DFT results

* tetragonal Ir<sub>5</sub>V (space group P4/mmm), with the lattice vectors of VPt<sub>5</sub>: DFT-LDA computed band gap 0.00 eV
* cubic Co<sub>4</sub>V<sub>4</sub>Si<sub>3</sub>Ge (space group P-43m): DFT-LDA computed band gap 0.51 eV
* rhombohedral GaIn<sub>3</sub>Se<sub>3</sub>S (space group R3m): GAM computed band gap 0.68 eV
* H2Sb2ZrO6 (space group P-3m1): HSE06+D3 computed band gap 4.90 eV
* orthorhombic Al<sub>5</sub>As<sub>3</sub>Sb<sub>2</sub> (space group Imm2): HSE06 hybrid DFT computed band gap 1.39 eV
* monoclinic CdAg<sub>2</sub>GeSe<sub>3</sub>Te (space group Cm), (010)-plane biaxial strain: +1.6%: HSEsol computed band gap 0.58 eV
* orthorhombic copper dialuminide (space group Cmcm): r2SCAN meta-GGA computed band gap 0.00 eV [measured: CuAl2 (CuAl2 type, I4/mcm): band gap = 0 eV (a metal, no gap)]
* orthorhombic In<sub>2</sub>Cs (space group Imma): r2SCAN+SOC computed band gap 0.00 eV
* tetragonal CuTiZr<sub>2</sub> (space group P4/mmm), (100)-plane biaxial strain: +3%: r2SCAN meta-GGA computed band gap 0.00 eV
* Ba2Te2SeS (space group P1), -1.2% biaxial strain in the (001) plane: evGW0@r2SCAN computed band gap 1.88 eV
* monoclinic Ga<sub>2</sub>InRuMg<sub>2</sub> (space group C2/m): HSE06 hybrid DFT computed band gap 0.00 eV
* monoclinic Sr<sub>3</sub>PN (space group Cm): optPBE-vdW computed band gap 0.49 eV
* tetragonal FeMnTe<sub>2</sub> (space group P-4m2): DFT-LDA computed band gap 0.00 eV
* orthorhombic CFC-13 (space group Cmc2<sub>1</sub>): HSE06+D3 computed band gap 8.69 eV
* rhombohedral In<sub>2</sub>YCsBr<sub>6</sub> (space group R3), with the lattice vectors of CsLaIn<sub>2</sub>Br<sub>6</sub>: HSE06 hybrid DFT (remark: doubtful: two programs disagree under PBEsol) computed band gap 4.15 eV
* tetragonal SnCuPd<sub>2</sub> (space group I4/mmm), (010)-plane biaxial strain: -1.5%: HSE06 hybrid DFT computed band gap 0.00 eV